First-principles data

crystal	space group	case	functional	remark	result
the aqueous conversion of [TaF3(OH)2(H2O)] (octahedral, singlet) to [TaOF3(H2O)2] (octahedral, singlet)	-	balanced by liquid water	PBE0-D3(BJ)/SMD//B3LYP-D4 with no outer waters	not checked against measurements	standard Gibbs energy change at 25 °C 2.4 kJ/mol
free-standing Hf0.5Zr0.5O2 slab (parent phase: monoclinic P21/c, orientation: (-111), cation layers: 5)	-	alternating planes of hafnium and zirconium, 1 by 2 cell, pristine surfaces	r2SCAN+rVV10	not checked against measurements	surface energy (mean of both faces) 1.43 J/m²; energy relative to the bulk monoclinic (P21/c) phase 392.0 meV per cation; magnitude of the difference between its faces' vacuum levels 0.00 eV
Si(001)-(2×1)-H surface	-	reaction H* + H* → H2(g) (recombinative desorption) at facing atoms of two dimer rows (Ge-H and Ge-H), surface cell area 2.36 nm²	HSE06-D3(BJ)//r2SCAN+rVV10	r2SCAN+rVV10 missed its lab check on barriers; the path was followed in a higher electronic state	activation barrier 2.12 eV; reverse barrier (from the adsorbed products) 0.37 eV
4H-SiC	P63mc	interstitial B, 4H polytype, charge +3	DFT (PBEsol)	from a small supercell, whose images affect the defect strongly	on-site force constant of B (softest direction) 11.3 eV/Å²; on-site force constant of B (intermediate direction) 11.3 eV/Å²; on-site force constant of B (stiffest direction) 12.1 eV/Å²
wurtzite GaN with 16.7% Er on the cation sublattice	-	no applied stress, one SQS realization with cell contents Ga40Er8N48	r2SCAN+rVV10	-	mean Born effective charge of Ga (perpendicular to c) 2.67 e; mean Born effective charge of Ga (along c) 2.78 e; mean Born effective charge of Er (perpendicular to c) 3.01 e; mean Born effective charge of Er (along c) 3.34 e; mean Born effective charge of N (perpendicular to c) -2.73 e; mean Born effective charge of N (along c) -2.87 e
SiF2I* → SiF2* + I* on the Si-terminated NbSi2(10-12) surface	-	-	harmonic transition-state theory on rev-vdW-DF2	this method missed its lab check on barriers	log10 of the forward rate constant in s⁻¹ (200 °C) 11.4; log10 of the forward rate constant in s⁻¹ (300 °C) 11.6; log10 of the forward rate constant in s⁻¹ (400 °C) 11.8; log10 of the backward rate constant in s⁻¹ (300 °C, per site at unit coverages) 8.3
adsorbed NH2NH on Ru(0001)	-	-	rev-vdW-DF2	-	shortest bond from adsorbate N to surface Ru 2.12 Å; N-H bond length within the adsorbate 1.03 Å; N-N bond length within the adsorbate 1.45 Å
the reaction cyclo[CCCHCHCH]* → cyclo[CCCCHCH]* + H* on Al-terminated RuAl(100)	-	-	r2SCAN+rVV10//rev-vdW-DF2	the same calculation in rev-vdW-DF2 missed its lab check	activation barrier from the adsorbed reactant 2.29 eV
interstitial Sn atom in amorphous hydrogenated silicon carbonitride, a-SiCN:H, containing 39 at.% H	-	charge +1 e, most stable site in each amorphous cell, cell-averaged	DFT (r2SCAN)	this method missed its lab check; the glass is a bond-switching model	distance from Sn to its nearest atom 2.30 Å
polar orthorhombic (Pca21) Hf0.5Zr0.5O2	-	(111) film, +2% biaxial strain, one Hf16Zr16O64 SQS	DFT (r2SCAN)	not checked against measurements	mean static permittivity (at fixed strain) 26.4; static permittivity normal to the film (at fixed strain) 24.7; mean optical permittivity 4.86; static permittivity along the long axis a (at fixed strain) 21.6; static permittivity along b (at fixed strain) 29.1; static permittivity along the polar axis c (at fixed strain) 28.5
CF2 adsorbed on amorphous SiO2 with 4.1 Si-CH3 per nm²	-	coverage 0.69 per nm², intact	r2SCAN+rVV10	one small patch, and a learned potential made the glass; at best metastable, as a reacted form is lower in r2SCAN+rVV10	net Bader charge on the adsorbate -0.01 e; vacuum level shift on adsorption 0.10 eV
wurtzite AlN with 50% Lu on the cation sublattice	-	no applied stress, one SQS realization with cell contents Al24Lu24N48	DFT (r2SCAN)	not checked against measurements	lattice constant a 3.445 Å; lattice constant c 5.109 Å